Q: What does HSE06-D3(BJ)//r²SCAN+rVV10 give for the reaction Ge-H* + Hf(NEtMe)4 → Ge-Hf(NEtMe)3* + HNEtMe (Hf(NEtMe)4 = tetrakis(ethylmethylamido)hafnium) on Si0.5Ge0.5(100)-(2×1), with one H on each dimer atom (1.22 nm² cell) (remark: r2SCAN+rVV10 missed its lab check on barriers; crowded by its periodic images; one random arrangement of the alloy)?
A: The activation barrier (from the adsorbed state) is 0.34 eV and the transition-state energy (relative to the separated reactants) is -0.68 eV.

Q: What does optB88-vdW//r²SCAN+rVV10 give for the reaction [C6H5N]H* + Cu(hfac)2 → [C6H5N]Cu(hfac)* + Hhfac (Cu(hfac)2 = bis(hexafluoroacetylacetonato)copper) at a full inhibitor layer of aniline (bound by aniline → C6H6N* + ½ H2; 5.4 per nm²) on bare Cu(111) surface (surface cell area 1.48 nm²) (remark: not checked against measurements; a lower path may exist; crowded by its periodic images; from a constrained structure, not a true saddle)?
A: The activation barrier (from the adsorbed state) is 6.42 eV.

Task: estimate the optB88-vdW//r²SCAN+rVV10 result for the reaction C2H5O* + H2O → EtOH + OH* at a full inhibitor layer of ethanol (bound by EtOH + OH* → C2H5O* + H2O; 5.6 per nm²) on OH-covered Cu₂O(100) (5.6 bridging OH per nm²), a model for native Cu oxide (surface cell area 1.43 nm²) (remark: r2SCAN+rVV10 missed its lab check on layers' densities and losses).
Answer: activation barrier (from the adsorbed state) 0.84 eV, transition-state energy (relative to the separated reactants) 0.70 eV and reaction energy (from the separated reactants to the separated products) 0.26 eV

Q: What does HSE06-D3(BJ)//r²SCAN+rVV10 give for the reaction Ge2H6 → GeH3* + GeH3* on pristine Ge(100) with tilted dimers in a p(2×2) arrangement (surface cell area 1.28 nm²) (remark: r2SCAN+rVV10 missed its lab check on barriers; a lower path may exist; an approximate top, which may be no true saddle)?
A: The activation barrier (from the adsorbed state) is 0.52 eV and the transition-state energy (relative to the separated reactants) is -0.28 eV.